- gas-phase reaction MoCp(allyl)(CO)2 + H2 → Mo(allyl)H(CO)2 + CpH: transition-state theory on ωB97M(2)//PBE0-D3(BJ) (remark: not checked against measurements; the saddle lies below the separated products; oxidative addition wasn't searched) log10 of the rate per molecule in s⁻¹ under 100 Pa of the co-reactant (200 °C) -23.9, log10 of the rate per molecule in s⁻¹ under 100 Pa of the co-reactant (300 °C) -18.6, log10 of the rate per molecule in s⁻¹ under 100 Pa of the co-reactant (400 °C) -15.1
- gas-phase reaction ZnMe2 + H2O → ZnMe(OH) + CH4: transition-state theory on CCSD(T)//PBE0-D3(BJ) (remark: not checked against measurements; the barrier from the reactants' complex may be much higher) log10 of the rate per molecule in s⁻¹ under 100 Pa of the co-reactant (200 °C) -5.0, log10 of the rate per molecule in s⁻¹ under 100 Pa of the co-reactant (300 °C) -3.5, log10 of the rate per molecule in s⁻¹ under 100 Pa of the co-reactant (400 °C) -2.3
- the gas-phase reaction Co(EtCp)2 + H2 → Co(EtCp)H + EtCpH: transition-state theory on PBE0-D3(BJ) (remark: not checked against measurements; the saddle lies below the separated products; the functionals disagree widely; a ground state's spin is unsure; the products need a change of spin; oxidative addition wasn't searched) log10 of the rate per molecule in s⁻¹ under 100 Pa of the co-reactant (200 °C) -10.7, log10 of the rate per molecule in s⁻¹ under 100 Pa of the co-reactant (300 °C) -8.1, log10 of the rate per molecule in s⁻¹ under 100 Pa of the co-reactant (400 °C) -6.3
- gas-phase reaction Mn(MeCp)(CO)3 + NH3 → Mn(NH2)(CO)3 + MeCpH: transition-state theory on CCSD(T)//PBE0-D3(BJ) (remark: not checked against measurements; the saddle lies below the separated products; a large T1 diagnostic; the barrier from the reactants' complex may be much higher) log10 of the rate per molecule in s⁻¹ under 100 Pa of the co-reactant (200 °C) -24.3, log10 of the rate per molecule in s⁻¹ under 100 Pa of the co-reactant (300 °C) -19.6, log10 of the rate per molecule in s⁻¹ under 100 Pa of the co-reactant (400 °C) -16.3
- gas-phase reaction AlEt2Cl + H2O → AlEt2(OH) + HCl: transition-state theory on ωB97M-V (remark: not checked against measurements; the saddle lies below the separated products; the reactants first form a complex; the barrier from the reactants' complex may be much higher) log10 of the rate per molecule in s⁻¹ under 100 Pa of the co-reactant (200 °C) 2.4, log10 of the rate per molecule in s⁻¹ under 100 Pa of the co-reactant (300 °C) 2.4, log10 of the rate per molecule in s⁻¹ under 100 Pa of the co-reactant (400 °C) 2.5
- gas-phase reaction VCp2 + NH3 → VCp(NH2) + CpH: transition-state theory on ωB97M-V//PBE0-D3(BJ) (remark: not checked against measurements; the saddle lies below the separated products; the barrier from the reactants' complex may be much higher) log10 of the rate per molecule in s⁻¹ under 100 Pa of the co-reactant (200 °C) -14.6, log10 of the rate per molecule in s⁻¹ under 100 Pa of the co-reactant (300 °C) -11.3, log10 of the rate per molecule in s⁻¹ under 100 Pa of the co-reactant (400 °C) -9.1
- gas-phase reaction SiMe4 + NH3 → SiMe3(NH2) + CH4: transition-state theory on ωB97M(2)//PBE0-D3(BJ) (remark: not checked against measurements; the barrier from the reactants' complex may be much higher) log10 of the rate per molecule in s⁻¹ under 100 Pa of the co-reactant (200 °C) -21.3, log10 of the rate per molecule in s⁻¹ under 100 Pa of the co-reactant (300 °C) -16.9, log10 of the rate per molecule in s⁻¹ under 100 Pa of the co-reactant (400 °C) -13.8
- gas-phase reaction Rh(hfac)(CO)2 + H2 → RhH(CO)2 + Hhfac, hfac: hexafluoroacetylacetonato: transition-state theory on r2SCAN-D4//PBE0-D3(BJ) (remark: not checked against measurements; the saddle lies below the separated products; oxidative addition wasn't searched) log10 of the rate per molecule in s⁻¹ under 100 Pa of the co-reactant (200 °C) -7.5, log10 of the rate per molecule in s⁻¹ under 100 Pa of the co-reactant (300 °C) -4.5, log10 of the rate per molecule in s⁻¹ under 100 Pa of the co-reactant (400 °C) -3.1
- gas-phase reaction SiMeCl3 + H2O → SiMeCl2(OH) + HCl: transition-state theory on ωB97M-V//PBE0-D3(BJ) (remark: not checked against measurements; the barrier from the reactants' complex may be much higher) log10 of the rate per molecule in s⁻¹ under 100 Pa of the co-reactant (200 °C) -6.0, log10 of the rate per molecule in s⁻¹ under 100 Pa of the co-reactant (300 °C) -4.5, log10 of the rate per molecule in s⁻¹ under 100 Pa of the co-reactant (400 °C) -3.4
- gas-phase reaction AsH3 + HF → AsH2F + H2: transition-state theory on ωB97M(2)//PBE0-D3(BJ) (remark: not checked against measurements; the barrier from the reactants' complex may be much higher) log10 of the rate per molecule in s⁻¹ under 100 Pa of the co-reactant (200 °C) -21.5, log10 of the rate per molecule in s⁻¹ under 100 Pa of the co-reactant (300 °C) -17.0, log10 of the rate per molecule in s⁻¹ under 100 Pa of the co-reactant (400 °C) -13.9
- the gas-phase reaction Ir(Me-amd)3 + H2O → Ir(OH)(Me-amd)2 + HMe-amd, Me-amd: N,N'-dimethylacetamidinato: transition-state theory on ωB97M(2)//PBE0-D3(BJ) (remark: not checked against measurements; the saddle lies below the separated products; the barrier from the reactants' complex may be much higher) log10 of the rate per molecule in s⁻¹ under 100 Pa of the co-reactant (200 °C) -6.1, log10 of the rate per molecule in s⁻¹ under 100 Pa of the co-reactant (300 °C) -4.8, log10 of the rate per molecule in s⁻¹ under 100 Pa of the co-reactant (400 °C) -3.9
- gas-phase reaction Ni(dmap)2 + H2O → Ni(OH)(dmap) + Hdmap, dmap: 1-dimethylamino-2-propoxo: transition-state theory on ωB97M(2)//PBE0-D3(BJ) (remark: not checked against measurements; the saddle lies below the separated products; far from the other functionals; a ground state's spin is unsure; the products need a change of spin; the barrier from the reactants' complex may be much higher) log10 of the rate per molecule in s⁻¹ under 100 Pa of the co-reactant (200 °C) -5.8, log10 of the rate per molecule in s⁻¹ under 100 Pa of the co-reactant (300 °C) -4.3, log10 of the rate per molecule in s⁻¹ under 100 Pa of the co-reactant (400 °C) -3.3
- gas-phase reaction SiCl4 + NH3 → SiCl3(NH2) + HCl: transition-state theory on CCSD(T)//PBE0-D3(BJ) (remark: not checked against measurements; the barrier from the reactants' complex may be much higher) log10 of the rate per molecule in s⁻¹ under 100 Pa of the co-reactant (200 °C) -6.0, log10 of the rate per molecule in s⁻¹ under 100 Pa of the co-reactant (300 °C) -4.5, log10 of the rate per molecule in s⁻¹ under 100 Pa of the co-reactant (400 °C) -3.4
- the gas-phase reaction BH3 + H2S → BH2(SH) + H2: transition-state theory on PBE0-D3(BJ) (remark: not checked against measurements; the barrier from the reactants' complex may be much higher) log10 of the rate per molecule in s⁻¹ under 100 Pa of the co-reactant (200 °C) 4.7, log10 of the rate per molecule in s⁻¹ under 100 Pa of the co-reactant (300 °C) 4.5, log10 of the rate per molecule in s⁻¹ under 100 Pa of the co-reactant (400 °C) 4.3
- gas-phase reaction Ga(OMe)3 + H2S → Ga(OMe)2(SH) + MeOH: transition-state theory on r2SCAN-D4//PBE0-D3(BJ) (remark: not checked against measurements; the reactants first form a complex; the barrier from the reactants' complex may be much higher) log10 of the rate per molecule in s⁻¹ under 100 Pa of the co-reactant (200 °C) 5.9, log10 of the rate per molecule in s⁻¹ under 100 Pa of the co-reactant (300 °C) 5.3, log10 of the rate per molecule in s⁻¹ under 100 Pa of the co-reactant (400 °C) 4.8
- gas-phase reaction BiMe3 + HF → BiMe2F + CH4: transition-state theory on r2SCAN-D4//PBE0-D3(BJ) (remark: not checked against measurements; the barrier from the reactants' complex may be much higher) log10 of the rate per molecule in s⁻¹ under 100 Pa of the co-reactant (200 °C) -5.2, log10 of the rate per molecule in s⁻¹ under 100 Pa of the co-reactant (300 °C) -3.7, log10 of the rate per molecule in s⁻¹ under 100 Pa of the co-reactant (400 °C) -2.6
- gas-phase reaction AlHMe2 + H2O → AlMe2(OH) + H2: transition-state theory on ωB97M(2)//PBE0-D3(BJ) (remark: not checked against measurements; the reactants first form a complex; the barrier from the reactants' complex may be much higher) log10 of the rate per molecule in s⁻¹ under 100 Pa of the co-reactant (200 °C) 4.6, log10 of the rate per molecule in s⁻¹ under 100 Pa of the co-reactant (300 °C) 4.3, log10 of the rate per molecule in s⁻¹ under 100 Pa of the co-reactant (400 °C) 4.1
- the gas-phase reaction TiCp2Cl2 + NH3 → TiCpCl2(NH2) + CpH: transition-state theory on ωB97M-V//PBE0-D3(BJ) (remark: not checked against measurements; the barrier from the reactants' complex may be much higher) log10 of the rate per molecule in s⁻¹ under 100 Pa of the co-reactant (200 °C) -11.5, log10 of the rate per molecule in s⁻¹ under 100 Pa of the co-reactant (300 °C) -9.0, log10 of the rate per molecule in s⁻¹ under 100 Pa of the co-reactant (400 °C) -7.2
- gas-phase reaction Rh(iPr-amd)3 + NH3 → Rh(NH2)(iPr-amd)2 + HiPr-amd, iPr-amd: N,N'-diisopropylacetamidinato: transition-state theory on PBE0-D3(BJ) (remark: not checked against measurements; the saddle lies below the separated products; the barrier from the reactants' complex may be much higher) log10 of the rate per molecule in s⁻¹ under 100 Pa of the co-reactant (200 °C) -2.7, log10 of the rate per molecule in s⁻¹ under 100 Pa of the co-reactant (300 °C) -0.2, log10 of the rate per molecule in s⁻¹ under 100 Pa of the co-reactant (400 °C) 1.0
- the gas-phase reaction Zn(OtBu)2 + NH3 → Zn(NH2)(OtBu) + tBuOH: transition-state theory on r2SCAN-D4//PBE0-D3(BJ) (remark: not checked against measurements; the saddle lies below the separated products; the reactants first form a complex; the barrier from the reactants' complex may be much higher) log10 of the rate per molecule in s⁻¹ under 100 Pa of the co-reactant (200 °C) 2.7, log10 of the rate per molecule in s⁻¹ under 100 Pa of the co-reactant (300 °C) 2.6, log10 of the rate per molecule in s⁻¹ under 100 Pa of the co-reactant (400 °C) 2.5
- gas-phase reaction HfI4 + HF → HfFI3 + HI: transition-state theory on PBE0-D3(BJ) (remark: not checked against measurements; the barrier from the reactants' complex may be much higher) log10 of the rate per molecule in s⁻¹ under 100 Pa of the co-reactant (200 °C) 2.8, log10 of the rate per molecule in s⁻¹ under 100 Pa of the co-reactant (300 °C) 2.9, log10 of the rate per molecule in s⁻¹ under 100 Pa of the co-reactant (400 °C) 3.0
- gas-phase reaction Rh(iPr-amd)3 + H2 → RhH(iPr-amd)2 + HiPr-amd, iPr-amd: N,N'-diisopropylacetamidinato: transition-state theory on r2SCAN-D4//PBE0-D3(BJ) (remark: not checked against measurements; oxidative addition wasn't searched) log10 of the rate per molecule in s⁻¹ under 100 Pa of the co-reactant (200 °C) -9.6, log10 of the rate per molecule in s⁻¹ under 100 Pa of the co-reactant (300 °C) -7.1, log10 of the rate per molecule in s⁻¹ under 100 Pa of the co-reactant (400 °C) -5.4
- gas-phase reaction Fe(dmap)3 + H2O → Fe(OH)(dmap)2 + Hdmap, dmap: 1-dimethylamino-2-propoxo: transition-state theory on r2SCAN-D4//PBE0-D3(BJ) (remark: not checked against measurements; the saddle lies below the separated products; the reactants first form a complex; the barrier from the reactants' complex may be much higher) log10 of the rate per molecule in s⁻¹ under 100 Pa of the co-reactant (200 °C) 2.3, log10 of the rate per molecule in s⁻¹ under 100 Pa of the co-reactant (300 °C) 2.1, log10 of the rate per molecule in s⁻¹ under 100 Pa of the co-reactant (400 °C) 2.0
- gas-phase reaction PMe3 + H2O → PMe2(OH) + CH4: transition-state theory on CCSD(T)//PBE0-D3(BJ) (remark: not checked against measurements; the barrier from the reactants' complex may be much higher) log10 of the rate per molecule in s⁻¹ under 100 Pa of the co-reactant (200 °C) -30.6, log10 of the rate per molecule in s⁻¹ under 100 Pa of the co-reactant (300 °C) -24.7, log10 of the rate per molecule in s⁻¹ under 100 Pa of the co-reactant (400 °C) -20.5
- the gas-phase reaction Rh(MeCp)(cod) + NH3 → Rh(NH2)(cod) + MeCpH, cod: 1,5-cyclooctadiene: transition-state theory on PBE0-D3(BJ) (remark: not checked against measurements; the saddle lies below the separated products; the barrier from the reactants' complex may be much higher) log10 of the rate per molecule in s⁻¹ under 100 Pa of the co-reactant (200 °C) -13.7, log10 of the rate per molecule in s⁻¹ under 100 Pa of the co-reactant (300 °C) -10.9, log10 of the rate per molecule in s⁻¹ under 100 Pa of the co-reactant (400 °C) -9.0
- the gas-phase reaction Ti(OMe)4 + H2O → Ti(OH)(OMe)3 + MeOH: transition-state theory on ωB97M-V//PBE0-D3(BJ) (remark: not checked against measurements; the saddle lies below the separated products; the barrier from the reactants' complex may be much higher) log10 of the rate per molecule in s⁻¹ under 100 Pa of the co-reactant (200 °C) 0.3, log10 of the rate per molecule in s⁻¹ under 100 Pa of the co-reactant (300 °C) 0.7, log10 of the rate per molecule in s⁻¹ under 100 Pa of the co-reactant (400 °C) 1.0
- gas-phase reaction SiMe3(OEt) + H2O → SiMe3(OH) + EtOH: transition-state theory on CCSD(T)//PBE0-D3(BJ) (remark: not checked against measurements; the barrier from the reactants' complex may be much higher) log10 of the rate per molecule in s⁻¹ under 100 Pa of the co-reactant (200 °C) -12.3, log10 of the rate per molecule in s⁻¹ under 100 Pa of the co-reactant (300 °C) -9.8, log10 of the rate per molecule in s⁻¹ under 100 Pa of the co-reactant (400 °C) -8.1
- gas-phase reaction InEt3 + HF → InEt2F + C2H6: transition-state theory on ωB97M-V//PBE0-D3(BJ) (remark: not checked against measurements; the reactants first form a complex; the barrier from the reactants' complex may be much higher) log10 of the rate per molecule in s⁻¹ under 100 Pa of the co-reactant (200 °C) 2.8, log10 of the rate per molecule in s⁻¹ under 100 Pa of the co-reactant (300 °C) 2.8, log10 of the rate per molecule in s⁻¹ under 100 Pa of the co-reactant (400 °C) 2.8
- the gas-phase reaction SiMe2(NMe2)2 + NH3 → SiMe(NH2)(NMe2)2 + CH4: transition-state theory on ωB97M-V//PBE0-D3(BJ) (remark: not checked against measurements; the barrier from the reactants' complex may be much higher) log10 of the rate per molecule in s⁻¹ under 100 Pa of the co-reactant (200 °C) -22.2, log10 of the rate per molecule in s⁻¹ under 100 Pa of the co-reactant (300 °C) -18.0, log10 of the rate per molecule in s⁻¹ under 100 Pa of the co-reactant (400 °C) -14.9
- gas-phase reaction SnCl4 + H2O → SnCl3(OH) + HCl: transition-state theory on ωB97M-V//PBE0-D3(BJ) (remark: not checked against measurements; the barrier from the reactants' complex may be much higher) log10 of the rate per molecule in s⁻¹ under 100 Pa of the co-reactant (200 °C) -3.6, log10 of the rate per molecule in s⁻¹ under 100 Pa of the co-reactant (300 °C) -2.4, log10 of the rate per molecule in s⁻¹ under 100 Pa of the co-reactant (400 °C) -1.5
- gas-phase reaction SeMe2 + NH3 → SeMe(NH2) + CH4: transition-state theory on PBE0-D3(BJ)//ωB97M-V (remark: not checked against measurements; the barrier from the reactants' complex may be much higher) log10 of the rate per molecule in s⁻¹ under 100 Pa of the co-reactant (200 °C) -35.3, log10 of the rate per molecule in s⁻¹ under 100 Pa of the co-reactant (300 °C) -28.6, log10 of the rate per molecule in s⁻¹ under 100 Pa of the co-reactant (400 °C) -23.8
- the gas-phase reaction Ti(NEt2)4 + HF → TiF(NEt2)3 + HNEt2: transition-state theory on PBE0-D3(BJ) (remark: not checked against measurements; the reactants first form a complex; the barrier from the reactants' complex may be much higher) log10 of the rate per molecule in s⁻¹ under 100 Pa of the co-reactant (200 °C) 6.1, log10 of the rate per molecule in s⁻¹ under 100 Pa of the co-reactant (300 °C) 5.3, log10 of the rate per molecule in s⁻¹ under 100 Pa of the co-reactant (400 °C) 4.8